Calculated properties

formula; space group; theory; result
SrNiReO6; C2; r²SCAN+U; "electric field gradient V_zz at Sr -3.26 ×10²¹ V/m²; (V_xx − V_yy)/V_zz at the Sr site 0.25; absolute value of the nuclear quadrupole coupling constant of strontium 24.1 MHz; highest-frequency Sr NQR line 3.99 MHz; electric field gradient V_zz at Ni -2.05 ×10²¹ V/m²; (V_xx − V_yy)/V_zz at the Ni site 0.37"
MoZnAl2; I4/mmm; r²SCAN; "electric field gradient V_zz at Mo -13.9 ×10²¹ V/m²; (V_xx − V_yy)/V_zz at the Mo site 0.00; absolute value of the nuclear quadrupole coupling constant of molybdenum 7.40 MHz; highest-frequency Mo NQR line 2.22 MHz; electric field gradient V_zz at Zn 7.57 ×10²¹ V/m²; (V_xx − V_yy)/V_zz at the Zn site 0.00"
C15H9F5N2O2SSe; P-1, #2; r²SCAN+rVV10; "electric field gradient V_zz at Se 31.0 ×10²¹ V/m²; (V_xx − V_yy)/V_zz at the Se site 0.74; electric field gradient V_zz at S -10.7 ×10²¹ V/m²; (V_xx − V_yy)/V_zz at the S site 0.02; absolute value of the nuclear quadrupole coupling constant of sulfur 18.0 MHz; highest-frequency S NQR line 9.00 MHz"
CaPdSn; Pnma, #62; r²SCAN; "electric field gradient V_zz at Ca 1.02 ×10²¹ V/m²; (V_xx − V_yy)/V_zz at the Ca site 0.40; absolute value of the nuclear quadrupole coupling constant of calcium 1.01 MHz; highest-frequency Ca NQR line 0.212 MHz; electric field gradient V_zz at Pd 7.39 ×10²¹ V/m²; (V_xx − V_yy)/V_zz at the Pd site 0.29"
NiRhCu4; P4/mmm; r²SCAN; "electric field gradient V_zz at Ni -0.75 ×10²¹ V/m²; (V_xx − V_yy)/V_zz at the Ni site 0.00; absolute value of the nuclear quadrupole coupling constant of nickel 2.95 MHz; highest-frequency Ni NQR line 1.47 MHz; electric field gradient V_zz at Rh -3.44 ×10²¹ V/m²; (V_xx − V_yy)/V_zz at the Rh site 0.00"
BaCuS2SeY; Cmcm, #63; r²SCAN; "electric field gradient V_zz at Ba 3.22 ×10²¹ V/m²; (V_xx − V_yy)/V_zz at the Ba site 0.44; absolute value of the nuclear quadrupole coupling constant of barium 18.4 MHz; highest-frequency Ba NQR line 9.48 MHz; electric field gradient V_zz at Y -1.78 ×10²¹ V/m²; (V_xx − V_yy)/V_zz at the Y site 0.15"
Al3CuSc2; P63/mmc, #194; r²SCAN; "electric field gradient V_zz at Sc 0.23 ×10²¹ V/m²; (V_xx − V_yy)/V_zz at the Sc site 0.00; absolute value of the nuclear quadrupole coupling constant of scandium 1.20 MHz; highest-frequency Sc NQR line 0.257 MHz; electric field gradient V_zz at Cu 1.50 ×10²¹ V/m²; (V_xx − V_yy)/V_zz at the Cu site 0.00"
G-phase Ge7Mg6Ni16; -; r²SCAN; "electric field gradient V_zz at Mg 0.73 ×10²¹ V/m²; (V_xx − V_yy)/V_zz at the Mg site 0.00; absolute value of the nuclear quadrupole coupling constant of magnesium 3.52 MHz; highest-frequency Mg NQR line 1.05 MHz"
Ag2S2Se2SnSr; C2, #5; r²SCAN+rVV10; "electric field gradient V_zz at Sr -1.75 ×10²¹ V/m²; (V_xx − V_yy)/V_zz at the Sr site 0.43; absolute value of the nuclear quadrupole coupling constant of strontium 12.9 MHz; highest-frequency Sr NQR line 2.12 MHz; electric field gradient V_zz at Sn -1.86 ×10²¹ V/m²; (V_xx − V_yy)/V_zz at the Sn site 0.18"
AlCa2Rh2Zn; Ibam, #72; r²SCAN; "electric field gradient V_zz at Ca 0.83 ×10²¹ V/m²; (V_xx − V_yy)/V_zz at the Ca site 0.20; absolute value of the nuclear quadrupole coupling constant of calcium 0.815 MHz; highest-frequency Ca NQR line 0.174 MHz; electric field gradient V_zz at Rh 2.15 ×10²¹ V/m²; (V_xx − V_yy)/V_zz at the Rh site 0.76"
Ni3O7Zn; R-3, #148; r²SCAN+U; "electric field gradient V_zz at Zn -1.15 ×10²¹ V/m²; (V_xx − V_yy)/V_zz at the Zn site 0.00; absolute value of the nuclear quadrupole coupling constant of zinc 3.39 MHz; highest-frequency Zn NQR line 1.02 MHz; electric field gradient V_zz at Ni -1.38 ×10²¹ V/m²; (V_xx − V_yy)/V_zz at the Ni site 0.53"
CoPdSc3; Fmmm, #69; r²SCAN; "electric field gradient V_zz at Co 7.86 ×10²¹ V/m²; (V_xx − V_yy)/V_zz at the Co site 0.68; absolute value of the nuclear quadrupole coupling constant of cobalt 79.8 MHz; highest-frequency Co NQR line 16.3 MHz; electric field gradient V_zz at Pd 9.42 ×10²¹ V/m²; (V_xx − V_yy)/V_zz at the Pd site 0.40"